Relaxed structures from a DFT study of interstitial H in amorphous SnO2

They can include metastable forms and reference structures, such as a clean host or a free molecule. Learned potentials proposed many of the starting structures, and made any amorphous part.

A periodic cell (HO104Sn52, charge +1), relaxed in r2SCAN:
157
Lattice="12.6788 0 0 0 12.6788 0 0 0 12.6788" pbc="T T T"
O 10.512 7.857 0.243
O 8.702 4.761 0.334
O 1.044 10.595 0.382
Sn 2.232 1.499 0.474
O 10.83 2.712 0.729
Sn 4.128 4.048 0.833
Sn 1.907 8.978 1.15
O 11.602 5.711 1.431
O 0.249 7.851 1.357
O 9.067 11.726 1.388
O 8.181 9.05 1.465
O 3.776 9.733 1.536
O 6.113 10.893 1.5
Sn 4.167 11.685 1.544
O 0.809 2.639 1.613
Sn 10.101 4.419 1.617
Sn 0.825 4.66 1.645
O 12.194 12.514 1.626
O 6.712 6.675 1.679
Sn 6.136 8.872 1.689
O 3.543 2.407 1.831
O 5.391 0.547 1.948
O 2.355 12.668 1.852
O 2.776 5.045 1.996
Sn 7.3 12.563 2.031
Sn 11.736 1.731 2.346
O 5.65 3.876 2.307
O 2.679 7.81 2.763
Sn 9.352 10.101 2.811
O 8.624 4.325 2.948
O 11.496 3.692 3.02
O 7.227 1.694 3.123
Sn 5.146 2.107 3.143
Sn 12.059 7.349 3.096
O 1.549 10.078 3.092
Sn 0.944 11.93 3.084
Sn 6.797 5.299 3.215
O 10.315 8.333 3.162
O 9.954 1.371 3.28
O 0.675 5.696 3.428
O 5.477 8.871 3.61
O 4.114 11.322 3.616
Sn 2.959 6.096 3.799
O 10.794 11.125 3.788
O 7.991 11.645 3.763
O 12.647 0.796 3.885
O 5.041 6.032 3.852
Sn 3.39 9.392 3.906
Sn 8.589 2.722 4.232
O 10.773 6.162 4.256
O 7.512 6.797 4.369
O 8.466 9.267 4.487
O 0.167 8.294 4.621
O 4.58 1.421 4.83
Sn 10.049 12.618 4.841
Sn 11.883 4.597 4.913
Sn 9.341 7.453 4.946
O 1.972 12.498 4.926
O 7.149 3.987 5.041
O 2.886 4.557 4.973
Sn 5.637 7.477 5.196
O 3.554 7.682 5.156
O 0.383 3.036 5.382
O 10.114 3.66 5.364
Sn 3.948 12.295 5.418
Sn 7.416 10.63 5.493
O 8.82 1.365 5.682
Sn 0.718 1.121 5.832
O 3.374 10.257 5.836
O 11.354 0.856 6.117
O 5.897 11.78 6.059
O 0.333 5.464 6.308
O 6.523 8.995 6.277
O 9.098 11.435 6.312
Sn 12.321 8.956 6.361
O 12.611 10.903 6.423
O 10.353 8.366 6.539
O 2.452 2.172 6.563
Sn 1.801 4.116 6.587
O 5.889 6.077 6.627
O 8.94 6.182 6.613
H 2.797 6.429 6.792
Sn 10.223 2.414 6.941
Sn 7.43 4.815 6.927
O 1.407 8.11 7.134
O 3.997 0.144 7.483
O 2.914 5.735 7.469
O 4.592 7.95 7.522
Sn 3.058 9.256 7.562
O 0.843 0.589 7.808
O 8.447 3.273 7.773
O 11.527 3.584 7.848
O 7.414 0.651 8.023
Sn 5.822 12.167 8.118
Sn 9.594 7.31 8.3
O 7.335 10.675 8.262
Sn 0.197 11.461 8.344
Sn 9.012 11.932 8.309
O 9.998 1.118 8.45
Sn 4.664 6.112 8.439
O 11.564 6.752 8.446
Sn 6.261 8.906 8.38
Sn 2.751 1.558 8.494
O 5.987 4.543 8.498
O 12.39 9.282 8.524
O 7.651 7.592 8.551
O 4.725 10.311 8.572
O 2.137 10.74 8.569
O 1.904 3.402 8.723
O 10.746 11.144 8.82
Sn 0.762 7.581 9.073
O 9.399 5.436 9.178
Sn 11.52 4.875 9.305
Sn 8.404 1.931 9.398
O 2.682 8.117 9.45
O 4.34 2.158 9.616
O 0.783 5.676 9.65
O 3.785 5.036 10.04
O 5.328 7.474 9.954
O 9.8 8.527 10.01
O 2.347 0.378 10.054
Sn 3.408 11.438 10.058
O 5.324 12.283 10.12
Sn 11.354 9.72 10.246
O 8.534 12.65 10.202
Sn 5.385 3.714 10.285
O 6.811 2.224 10.442
O 0.105 11.205 10.415
O 12.545 3.385 10.511
O 9.667 3.051 10.641
Sn 1.839 4.277 10.58
O 12.607 8.159 10.888
O 6.873 4.901 11.05
Sn 8.935 5.114 11.095
O 10.97 5.516 11.224
Sn 3.88 8.215 11.194
O 3.735 10.162 11.439
Sn 11.381 2.206 11.537
O 7.972 10.239 11.529
Sn 5.616 0.983 11.582
O 8.105 7.016 11.583
O 10.706 0.379 11.845
O 10.67 10.532 12.01
Sn 8.937 11.91 12.001
O 0.537 1.047 12.086
Sn 8.996 8.701 12.114
O 5.206 2.877 12.202
O 2.58 3.277 12.165
Sn 12.102 6.838 12.346
O 0.876 5.333 12.399
Sn 6.402 6.367 12.385
O 2.446 7.725 12.389
Sn 12.381 11.839 12.352
O 3.884 0.205 12.451
O 4.593 5.644 12.516
O 5.597 8.245 12.52
O 7.274 0.397 12.665

A periodic cell (HO104Sn52, charge +1), relaxed in HSE06:
157
Lattice="12.6788 0 0 0 12.6788 0 0 0 12.6788" pbc="T T T"
O 7.324 0.371 0.014
O 10.5 7.872 0.234
O 8.733 4.706 0.354
O 0.996 10.609 0.444
Sn 2.235 1.496 0.487
O 10.874 2.71 0.749
Sn 4.118 4.026 0.789
Sn 1.846 9.003 1.224
O 0.201 7.867 1.408
O 9.065 11.693 1.399
O 11.576 5.719 1.467
O 6.653 6.68 1.49
O 8.185 9.037 1.488
O 6.094 10.862 1.482
Sn 10.119 4.397 1.632
Sn 6.16 8.837 1.648
O 3.707 9.745 1.554
Sn 4.171 11.662 1.552
O 12.228 12.548 1.637
O 0.827 2.642 1.654
Sn 0.824 4.663 1.663
O 3.585 2.389 1.79
O 5.417 0.519 1.938
O 2.379 12.674 1.865
O 2.777 4.998 2.019
Sn 7.305 12.509 2.041
O 5.685 3.841 2.223
Sn 11.758 1.736 2.371
O 2.642 7.807 2.825
O 8.616 4.315 2.941
Sn 9.328 10.083 2.856
O 11.495 3.687 3.034
Sn 6.822 5.345 3.002
O 7.25 1.662 3.127
Sn 5.191 2.097 3.107
Sn 12.038 7.335 3.134
O 1.548 10.088 3.143
Sn 0.967 11.939 3.08
O 10.295 8.321 3.2
O 9.979 1.391 3.303
O 0.657 5.686 3.435
O 5.465 8.798 3.534
O 4.138 11.284 3.627
O 7.933 11.568 3.737
O 5.081 5.978 3.776
Sn 3.002 6.08 3.777
O 10.753 11.142 3.791
O 12.618 0.751 3.917
Sn 3.418 9.367 3.922
Sn 8.578 2.73 4.249
O 10.772 6.159 4.302
O 7.548 6.771 4.265
O 8.487 9.264 4.572
O 0.117 8.291 4.654
O 4.565 1.402 4.76
Sn 11.891 4.592 4.918
O 1.986 12.51 4.912
Sn 10.135 12.664 4.858
O 2.89 4.612 5.007
Sn 9.343 7.446 4.971
O 7.163 3.959 5.068
Sn 5.702 7.415 5.1
O 3.651 7.647 5.17
O 0.39 3.042 5.373
O 10.121 3.672 5.375
Sn 3.958 12.283 5.389
Sn 7.451 10.68 5.525
O 8.86 1.377 5.682
Sn 0.739 1.134 5.829
O 3.374 10.222 5.844
O 5.917 11.826 6.043
O 11.383 0.904 6.154
O 6.446 9.027 6.177
O 0.319 5.442 6.331
O 9.145 11.492 6.296
Sn 12.309 8.945 6.395
O 2.445 2.198 6.518
O 12.601 10.882 6.453
Sn 1.8 4.135 6.593
O 5.904 6.133 6.625
O 8.853 6.244 6.649
O 10.354 8.34 6.583
H 2.987 6.353 6.727
Sn 7.399 4.804 6.901
Sn 10.211 2.451 6.96
O 1.398 8.121 7.167
O 3.971 0.104 7.421
O 2.985 5.727 7.471
Sn 3.052 9.249 7.582
O 4.608 7.97 7.737
O 0.893 0.556 7.783
O 8.443 3.292 7.803
O 11.476 3.616 7.902
O 7.448 0.682 8.04
O 7.366 10.748 8.115
Sn 5.818 12.281 8.086
Sn 6.296 9.024 8.208
Sn 9.552 7.322 8.344
Sn 0.211 11.455 8.35
Sn 9.052 11.968 8.296
Sn 2.788 1.581 8.411
O 10.005 1.14 8.455
O 6.051 4.622 8.517
Sn 4.673 6.1 8.527
O 11.532 6.756 8.492
O 4.775 10.376 8.542
O 7.61 7.718 8.64
O 12.396 9.281 8.553
O 2.161 10.748 8.581
O 1.859 3.375 8.702
O 10.763 11.151 8.821
O 4.54 2.191 9.121
Sn 0.734 7.572 9.097
O 9.36 5.473 9.234
Sn 8.422 1.933 9.422
Sn 11.482 4.898 9.352
O 2.635 8.132 9.483
O 0.774 5.668 9.672
O 2.475 0.477 10.034
O 3.77 4.878 10.013
O 9.802 8.547 10.027
Sn 3.446 11.49 10.013
O 5.342 12.344 10.105
Sn 5.399 3.607 10.188
O 5.201 7.218 10.234
O 8.579 12.631 10.208
Sn 11.362 9.729 10.261
O 0.113 11.222 10.413
O 6.829 2.164 10.483
O 12.523 3.397 10.539
Sn 1.817 4.236 10.554
O 9.664 3.048 10.661
O 12.574 8.143 10.903
O 6.833 4.826 11.078
Sn 8.887 5.108 11.14
Sn 3.764 8.268 11.23
O 10.937 5.521 11.254
O 3.699 10.209 11.388
Sn 11.373 2.219 11.557
O 8.052 6.999 11.58
O 8.003 10.232 11.562
Sn 5.682 0.913 11.667
O 10.721 0.397 11.87
O 10.706 10.563 12.004
Sn 8.985 11.888 12.012
O 0.562 1.041 12.093
O 5.07 2.793 12.073
Sn 6.201 6.464 12.108
Sn 8.969 8.66 12.111
O 2.517 3.271 12.17
O 0.841 5.346 12.443
Sn 12.085 6.836 12.379
O 2.361 7.788 12.44
Sn 12.391 11.857 12.359
O 3.919 0.174 12.475
O 4.489 5.647 12.536
O 5.504 8.335 12.509

A periodic cell (HO104Sn52, charge -1), relaxed in r2SCAN:
157
Lattice="12.6788 0 0 0 12.6788 0 0 0 12.6788" pbc="T T T"
O 10.417 7.623 0.166
O 8.701 4.872 0.295
O 1.207 10.557 0.319
Sn 2.285 1.507 0.508
O 10.856 2.65 0.708
Sn 4.11 4.042 0.862
Sn 1.957 8.91 1.132
O 0.189 7.96 1.335
O 8.193 9.068 1.436
O 9.068 11.702 1.404
Sn 10.115 4.372 1.531
O 11.531 5.76 1.532
O 3.829 9.715 1.544
O 6.136 10.908 1.458
O 0.836 2.566 1.62
Sn 4.187 11.68 1.556
Sn 0.803 4.604 1.724
O 6.774 6.703 1.732
Sn 6.146 8.886 1.67
O 12.242 12.411 1.676
O 5.427 0.557 1.919
O 3.588 2.389 1.884
O 2.398 12.661 1.88
O 2.774 5.004 2.045
Sn 7.326 12.559 2.041
Sn 11.735 1.684 2.316
O 5.689 3.877 2.312
O 2.714 7.789 2.726
Sn 9.354 10.092 2.819
O 8.663 4.292 2.908
O 11.581 3.678 2.997
O 7.268 1.686 3.115
Sn 5.197 2.109 3.148
Sn 12.03 7.326 3.051
O 10.29 8.316 3.124
O 1.607 10.072 3.077
Sn 0.992 11.921 3.117
Sn 6.832 5.289 3.241
O 9.976 1.342 3.294
O 0.688 5.727 3.451
O 5.532 8.903 3.603
O 4.161 11.336 3.615
O 5.068 6.049 3.842
Sn 2.98 6.099 3.806
O 10.78 11.11 3.819
O 7.969 11.623 3.77
O 12.654 0.79 3.888
Sn 3.427 9.4 3.874
Sn 8.633 2.721 4.223
O 10.776 6.164 4.266
O 7.531 6.801 4.383
O 0.13 8.34 4.547
O 8.503 9.264 4.509
O 4.691 1.386 4.837
O 2.902 4.478 4.856
Sn 11.908 4.606 4.894
Sn 9.361 7.442 4.947
O 1.978 12.468 4.925
Sn 10.065 12.607 4.875
O 7.185 3.993 5.012
O 3.578 7.727 5.1
Sn 5.647 7.496 5.19
O 0.384 3.057 5.418
O 10.156 3.634 5.366
Sn 3.957 12.306 5.423
Sn 7.421 10.617 5.492
O 8.828 1.356 5.675
Sn 0.728 1.146 5.799
O 3.383 10.268 5.816
O 11.362 0.853 6.141
O 5.877 11.717 6.074
O 0.314 5.47 6.297
Sn 12.356 8.917 6.331
O 6.561 8.985 6.278
O 9.093 11.417 6.342
O 2.497 2.093 6.426
O 12.568 10.875 6.417
Sn 1.883 4.192 6.537
O 5.908 6.051 6.57
O 9.006 6.125 6.572
O 10.406 8.307 6.55
Sn 7.452 4.844 6.919
Sn 10.23 2.409 6.962
O 1.417 8.103 7.09
O 4.633 7.944 7.44
O 4.02 0.171 7.49
O 2.933 5.605 7.499
Sn 3.078 9.21 7.509
O 8.385 3.238 7.679
O 0.817 0.543 7.768
O 7.358 0.549 7.924
O 11.464 3.492 8.02
Sn 5.788 12.058 8.134
Sn 4.611 6.07 8.299
Sn 9.674 7.23 8.283
O 7.339 10.621 8.336
Sn 0.189 11.406 8.336
Sn 9.005 11.891 8.349
Sn 2.638 1.528 8.373
O 1.649 3.342 8.441
O 7.718 7.546 8.431
Sn 6.288 8.832 8.396
O 9.88 1.122 8.451
O 5.992 4.529 8.484
O 11.659 6.657 8.506
O 12.418 9.23 8.513
O 2.146 10.73 8.507
O 4.725 10.278 8.568
O 10.749 11.128 8.87
Sn 0.843 7.511 9.038
O 9.411 5.418 9.145
Sn 8.156 1.896 9.234
Sn 11.795 4.8 9.408
O 2.722 8.169 9.407
O 3.761 2.659 9.729
O 0.989 5.666 9.745
O 5.372 7.526 9.859
O 2.353 0.382 9.988
O 9.823 8.476 9.966
Sn 3.355 11.408 10.044
O 6.409 2.069 10.102
O 3.889 5.237 10.134
O 5.217 12.358 10.101
O 8.464 0.011 10.207
Sn 11.404 9.623 10.238
Sn 5.375 3.797 10.319
Sn 2.179 4.066 10.296
O 0.128 11.139 10.42
O 0.262 3.426 10.614
O 8.931 3.132 10.658
H 9.852 2.8 10.802
O 12.636 8.073 10.877
Sn 8.92 5.251 11.041
O 6.858 4.938 11.059
Sn 3.936 8.188 11.14
O 11.003 5.351 11.233
O 3.797 10.144 11.408
Sn 11.722 2.015 11.451
O 8.041 7.103 11.514
O 8.024 10.27 11.497
Sn 5.641 0.948 11.656
O 10.766 0.179 12.02
O 10.715 10.304 12.044
Sn 8.978 11.924 11.999
O 0.656 0.874 12.129
Sn 9.042 8.724 12.105
O 5.263 2.866 12.209
O 2.606 3.31 12.241
O 2.513 7.702 12.349
Sn 12.125 6.777 12.373
Sn 12.407 11.679 12.416
O 3.901 0.19 12.464
Sn 6.461 6.34 12.47
O 5.62 8.217 12.517
O 0.857 5.388 12.596
O 4.653 5.643 12.62
O 7.328 0.434 12.667

A periodic cell (HO104Sn52, charge -1), relaxed in HSE06:
157
Lattice="12.6788 0 0 0 12.6788 0 0 0 12.6788" pbc="T T T"
O 10.406 7.641 0.182
O 8.758 4.857 0.255
O 1.157 10.528 0.32
Sn 2.289 1.515 0.504
O 10.871 2.639 0.737
Sn 4.117 4.023 0.873
Sn 1.938 8.9 1.125
O 0.182 7.936 1.345
O 6.107 10.894 1.425
O 9.036 11.683 1.414
Sn 10.114 4.343 1.529
O 11.49 5.755 1.537
O 8.177 9.06 1.458
O 3.784 9.73 1.526
Sn 4.181 11.673 1.545
O 0.849 2.575 1.62
Sn 0.792 4.608 1.736
Sn 6.147 8.886 1.656
O 12.27 12.426 1.689
O 6.783 6.658 1.757
O 5.428 0.528 1.949
O 3.61 2.373 1.875
O 2.407 12.661 1.86
O 2.767 4.992 2.04
Sn 7.308 12.53 2.037
Sn 11.753 1.686 2.325
O 5.693 3.861 2.349
O 2.699 7.789 2.721
O 8.663 4.256 2.892
Sn 9.302 10.077 2.862
O 11.611 3.679 2.997
O 7.277 1.654 3.137
Sn 5.212 2.089 3.147
Sn 12.009 7.323 3.053
O 1.602 10.084 3.087
Sn 1.024 11.935 3.109
O 10.277 8.323 3.158
O 10.004 1.357 3.319
Sn 6.849 5.271 3.281
O 0.668 5.732 3.439
O 5.497 8.85 3.546
O 4.15 11.315 3.609
O 7.882 11.536 3.737
Sn 2.996 6.1 3.785
O 10.717 11.128 3.817
O 12.667 0.779 3.893
O 5.079 6.004 3.89
Sn 3.422 9.39 3.857
Sn 8.636 2.721 4.238
O 10.782 6.161 4.276
O 7.54 6.817 4.382
O 0.114 8.327 4.547
O 8.524 9.259 4.597
O 4.645 1.377 4.81
O 2.841 4.494 4.825
Sn 11.921 4.604 4.886
O 1.987 12.479 4.921
Sn 10.095 12.628 4.889
O 7.245 4.03 5.047
Sn 9.374 7.437 4.97
O 3.593 7.718 5.071
Sn 5.655 7.484 5.177
O 0.371 3.047 5.441
O 10.186 3.618 5.372
Sn 3.958 12.288 5.409
Sn 7.414 10.634 5.516
O 8.848 1.356 5.669
Sn 0.739 1.147 5.797
O 3.359 10.257 5.806
O 11.378 0.861 6.147
O 5.879 11.769 6.057
O 6.407 9.066 6.217
O 0.307 5.432 6.318
Sn 12.368 8.896 6.33
O 9.078 11.451 6.335
O 2.487 2.107 6.436
O 12.568 10.843 6.439
Sn 1.89 4.184 6.528
O 5.999 6.119 6.632
O 9.046 6.14 6.565
O 10.458 8.272 6.568
Sn 10.235 2.407 6.967
Sn 7.528 4.885 7.012
O 1.401 8.09 7.122
O 4.588 7.938 7.449
O 4.004 0.176 7.473
O 3.028 5.505 7.48
Sn 3.054 9.21 7.501
O 8.39 3.207 7.664
O 0.825 0.518 7.753
O 7.358 0.566 7.937
O 11.362 3.498 8.118
Sn 5.78 12.101 8.105
Sn 4.648 6.071 8.301
Sn 9.687 7.237 8.299
O 7.802 7.802 8.264
Sn 6.242 8.875 8.339
O 7.301 10.667 8.284
Sn 0.176 11.396 8.338
Sn 8.994 11.89 8.347
O 9.874 1.102 8.428
Sn 2.626 1.531 8.363
O 1.621 3.34 8.444
O 6.024 4.547 8.509
O 12.407 9.216 8.54
O 4.704 10.31 8.532
O 2.127 10.72 8.505
O 11.642 6.606 8.573
O 10.728 11.1 8.851
O 9.053 5.51 9.076
Sn 0.828 7.54 9.086
Sn 8.174 1.889 9.232
Sn 11.963 4.757 9.427
O 2.709 8.192 9.417
O 3.776 2.683 9.68
O 1.085 5.686 9.713
O 5.383 7.573 9.827
O 2.385 0.382 9.966
O 9.844 8.451 10.008
Sn 3.376 11.408 9.989
O 6.439 2.072 10.118
O 3.935 5.237 10.139
O 5.216 12.381 10.073
O 8.493 0.004 10.21
Sn 5.402 3.79 10.323
Sn 2.249 4.058 10.277
Sn 11.395 9.632 10.251
O 0.092 11.162 10.411
O 8.962 3.146 10.607
H 9.885 2.837 10.737
O 0.352 3.456 10.661
O 12.62 8.069 10.904
Sn 8.898 5.248 11.001
O 6.85 4.918 11.113
O 10.974 5.384 11.112
Sn 3.952 8.218 11.125
Sn 11.732 2.01 11.43
O 3.819 10.166 11.362
O 8.026 7.091 11.546
O 8.042 10.27 11.519
Sn 5.645 0.94 11.646
O 10.719 10.306 12.042
Sn 8.985 11.923 12.014
O 10.759 0.169 12.07
O 0.666 0.868 12.135
Sn 9.035 8.711 12.092
O 5.256 2.846 12.193
O 2.637 3.304 12.234
O 2.542 7.731 12.337
Sn 12.08 6.771 12.384
Sn 12.395 11.686 12.428
O 3.922 0.204 12.477
Sn 6.469 6.312 12.514
O 5.613 8.183 12.535
O 0.805 5.4 12.621
O 7.31 0.411 12.663
O 4.667 5.617 12.655

A periodic cell (HO104Sn52, charge -1), relaxed in r2SCAN:
157
Lattice="12.6788 0 0 0 12.6788 0 0 0 12.6788" pbc="T T T"
O 4.513 5.813 0.064
O 10.539 7.791 0.238
O 8.698 4.632 0.353
O 0.938 10.602 0.522
Sn 2.254 1.465 0.563
O 10.884 2.71 0.764
Sn 4.085 4.061 0.773
Sn 1.812 9.028 1.318
O 9.121 11.738 1.338
O 0.188 7.875 1.439
O 8.324 9.092 1.447
O 11.626 5.728 1.485
O 6.822 6.724 1.477
O 6.151 10.862 1.463
Sn 4.233 11.716 1.512
Sn 10.138 4.434 1.611
O 3.688 9.801 1.575
O 12.22 12.56 1.621
O 0.858 2.577 1.714
Sn 6.333 8.829 1.668
Sn 0.791 4.606 1.757
O 5.458 0.573 1.909
O 3.627 2.412 1.855
O 2.384 12.636 1.882
O 5.751 3.916 1.988
Sn 7.34 12.53 1.953
O 2.746 4.967 2.079
Sn 11.772 1.738 2.373
Sn 9.407 10.131 2.843
O 7.394 1.679 2.911
O 2.691 7.845 2.879
Sn 5.372 2.228 3.049
O 11.596 3.721 3.023
O 8.72 4.404 2.981
Sn 6.817 5.332 2.959
Sn 0.938 11.942 3.092
Sn 12.066 7.34 3.168
O 10.336 8.353 3.219
O 1.579 10.115 3.199
O 10 1.444 3.289
O 0.745 5.712 3.512
O 5.559 8.859 3.522
O 5.011 6.083 3.641
O 4.263 11.412 3.565
O 8.053 11.648 3.723
Sn 2.955 6.096 3.81
Sn 3.552 9.488 3.812
O 10.868 11.174 3.754
O 12.583 0.741 3.947
Sn 8.539 2.772 4.195
O 7.573 6.795 4.156
O 10.807 6.156 4.272
O 6.705 3.746 4.453
O 8.476 9.288 4.509
O 0.186 8.343 4.633
O 4.711 1.536 4.733
Sn 10.15 0.032 4.795
O 2.062 12.661 4.856
Sn 11.855 4.581 4.974
Sn 5.777 7.405 5.044
Sn 9.364 7.476 4.97
O 3.148 4.72 5.222
O 0.508 3.107 5.307
O 3.706 7.899 5.255
Sn 4.041 12.432 5.327
O 10.072 3.673 5.366
Sn 7.525 10.679 5.545
O 8.797 1.42 5.648
O 3.428 10.412 5.699
Sn 0.768 1.201 5.831
O 5.992 11.869 5.966
O 11.38 0.974 6.122
O 6.461 8.996 6.164
O 9.275 11.52 6.223
Sn 5.324 4.101 6.295
O 0.28 5.468 6.342
O 5.801 6.024 6.399
Sn 12.335 9.009 6.375
O 0.113 10.921 6.46
O 2.485 2.28 6.623
O 8.939 6.416 6.574
O 10.404 8.541 6.556
Sn 1.816 4.243 6.728
Sn 10.162 2.433 6.959
O 1.395 8.031 7.054
Sn 3.136 9.004 7.05
O 4.097 0.216 7.408
O 0.929 0.544 7.752
O 11.48 3.606 7.842
O 2.57 5.76 7.782
O 8.457 3.241 7.948
O 4.604 7.907 7.852
O 7.534 10.656 7.921
O 7.535 0.642 7.985
Sn 5.932 12.202 8.022
H 8.654 4.167 8.248
Sn 9.558 7.295 8.242
Sn 6.359 8.902 8.188
Sn 9.194 11.903 8.238
O 11.539 6.714 8.439
O 2.345 10.361 8.414
O 4.971 10.372 8.402
Sn 0.504 11.369 8.391
O 10.066 1.1 8.468
Sn 2.752 1.488 8.51
O 5.372 4.672 8.533
O 12.538 9.212 8.536
O 7.665 7.694 8.815
O 10.887 11.09 8.795
O 1.841 3.248 8.879
Sn 4.099 6.212 8.913
Sn 0.823 7.4 8.976
O 9.361 5.376 9.19
Sn 11.45 4.862 9.341
Sn 8.438 1.818 9.479
O 2.697 7.654 9.703
O 2.35 -0.001 9.801
O 4.251 2.005 9.788
O 0.646 5.582 9.788
Sn 3.606 11.19 9.808
O 9.877 8.478 9.998
O 5.409 12.221 10.051
O 8.583 12.52 10.143
Sn 11.456 9.647 10.199
O 6.745 2.181 10.33
Sn 5.286 3.679 10.252
O 5.208 7.206 10.386
O 0.216 11.112 10.434
O 12.44 3.317 10.53
O 3.57 4.894 10.451
O 9.618 2.971 10.719
Sn 1.696 4.152 10.693
O 12.653 8.064 10.853
O 6.822 4.853 11.018
Sn 8.876 5.077 11.136
O 10.913 5.476 11.274
O 3.668 10.101 11.372
Sn 5.542 0.972 11.497
Sn 3.759 8.148 11.451
O 7.969 10.145 11.513
Sn 11.335 2.15 11.579
O 8.111 6.973 11.583
O 10.698 0.32 11.836
O 10.696 10.481 11.942
Sn 9.081 8.642 12.026
Sn 8.925 11.819 11.967
O 0.574 1.018 12.075
Sn 6.253 6.479 12.135
O 5.171 2.877 12.155
O 2.505 3.198 12.268
Sn 12.389 11.829 12.332
Sn 12.152 6.804 12.351
O 3.878 0.196 12.451
O 0.835 5.237 12.486
O 7.256 0.332 12.555
O 2.285 7.738 12.597
O 5.553 8.374 12.586

A periodic cell (HO104Sn52, charge -1), relaxed in HSE06:
157
Lattice="12.6788 0 0 0 12.6788 0 0 0 12.6788" pbc="T T T"
O 8.772 4.666 0.343
O 10.488 7.812 0.314
O 0.966 10.626 0.36
Sn 2.249 1.51 0.596
O 10.882 2.704 0.793
Sn 4.106 4.053 0.751
Sn 1.762 9.1 1.282
O 9.087 11.745 1.347
O 11.651 5.691 1.436
O 6.106 10.862 1.445
O 6.834 6.704 1.48
O 0.14 7.943 1.475
O 8.312 9.1 1.513
Sn 4.22 11.744 1.515
Sn 10.158 4.432 1.627
O 3.624 9.858 1.569
O 12.263 12.594 1.637
O 0.838 2.639 1.729
Sn 0.811 4.662 1.674
Sn 6.342 8.84 1.669
O 3.636 2.441 1.864
O 5.764 3.921 1.945
O 2.751 5.036 1.947
O 2.378 12.67 1.882
O 5.44 0.581 1.955
Sn 7.303 12.513 1.951
Sn 11.777 1.762 2.398
O 7.408 1.649 2.901
O 2.646 7.907 2.856
Sn 9.372 10.142 2.896
O 11.551 3.734 3.045
O 8.737 4.408 2.975
Sn 6.832 5.313 2.959
Sn 5.404 2.267 3.082
Sn 0.967 12.005 3.124
O 1.518 10.159 3.16
O 10.012 1.463 3.317
Sn 12.132 7.416 3.254
O 10.386 8.409 3.301
O 0.764 5.772 3.411
O 5.511 8.855 3.48
Sn 2.976 6.134 3.648
O 5.026 6.115 3.58
O 4.21 11.412 3.566
O 7.948 11.573 3.69
Sn 3.516 9.506 3.788
O 10.806 11.229 3.76
O 12.563 0.748 3.974
O 7.589 6.801 4.14
Sn 8.522 2.775 4.177
O 10.848 6.196 4.284
O 6.697 3.708 4.36
O 8.492 9.292 4.587
O 4.667 1.527 4.702
O 0.256 8.361 4.744
Sn 10.17 0.081 4.825
O 2.046 0.014 4.871
O 3.061 4.663 4.889
Sn 11.8 4.566 4.959
Sn 5.779 7.406 4.983
Sn 9.38 7.491 4.987
O 0.488 3.102 5.213
O 3.689 7.874 5.216
Sn 4.029 12.44 5.306
O 10.039 3.693 5.387
Sn 7.502 10.705 5.548
O 8.795 1.457 5.647
O 3.371 10.378 5.685
Sn 0.757 1.233 5.857
O 5.958 11.887 5.944
O 11.383 1.027 6.142
O 6.368 9.026 6.093
O 9.232 11.592 6.194
O 0.296 5.454 6.275
Sn 1.864 4.269 6.416
O 5.855 6.118 6.406
Sn 12.368 8.975 6.495
Sn 5.244 4.234 6.555
O 8.94 6.458 6.588
O 10.451 8.518 6.589
O 0.256 10.85 6.581
O 2.409 2.342 6.671
Sn 10.122 2.452 6.98
Sn 3.103 8.903 6.972
O 1.406 7.879 7.197
O 4.068 0.222 7.368
O 3.218 5.231 7.486
O 0.979 0.53 7.725
O 11.44 3.625 7.841
O 7.499 10.658 7.808
O 4.548 7.915 7.921
O 7.495 0.635 8.028
O 8.448 3.232 8.001
Sn 5.891 12.222 7.988
Sn 6.341 8.882 8.086
Sn 9.116 11.904 8.224
H 8.646 4.157 8.302
Sn 9.557 7.305 8.262
O 5.032 10.383 8.388
O 10.024 1.082 8.452
Sn 2.77 1.472 8.525
O 11.531 6.751 8.479
O 2.445 10.164 8.467
Sn 0.785 11.366 8.45
O 12.584 9.242 8.614
O 5.598 4.791 8.666
O 10.659 10.901 8.711
O 7.701 7.819 8.816
Sn 4.123 6.182 8.967
O 1.742 2.982 9.159
O 9.355 5.376 9.186
Sn 0.759 7.464 9.152
Sn 11.465 4.886 9.325
Sn 8.445 1.803 9.514
O 0.742 5.506 9.557
O 4.364 1.96 9.675
O 2.389 12.481 9.657
O 2.673 7.454 9.782
Sn 3.716 11.057 9.819
O 5.413 12.199 10.05
O 9.914 8.418 10.068
Sn 11.377 9.738 10.163
O 8.589 12.524 10.171
Sn 5.328 3.652 10.257
O 6.779 2.169 10.398
O 3.574 4.8 10.391
O 5.212 7.171 10.426
O 0.077 11.244 10.355
O 12.352 3.435 10.63
O 9.607 2.97 10.738
Sn 1.669 4.146 10.72
O 12.618 8.124 10.928
O 6.851 4.802 11.122
Sn 8.893 5.088 11.13
O 10.91 5.589 11.217
O 3.683 9.977 11.363
Sn 5.547 0.943 11.491
Sn 3.769 8.031 11.526
Sn 11.311 2.174 11.604
O 8.105 6.971 11.569
O 7.982 10.137 11.561
O 10.69 0.351 11.868
O 10.699 10.523 11.942
Sn 9.08 8.624 12.014
Sn 8.918 11.819 11.991
O 0.579 1.055 12.088
O 5.106 2.836 12.118
Sn 6.28 6.452 12.167
O 2.47 3.248 12.327
Sn 12.377 11.882 12.328
O 0.832 5.319 12.412
Sn 12.087 6.85 12.396
O 3.875 0.211 12.456
O 7.22 0.301 12.561
O 2.258 7.751 12.642
O 5.546 8.333 12.628
O 4.505 5.797 12.674
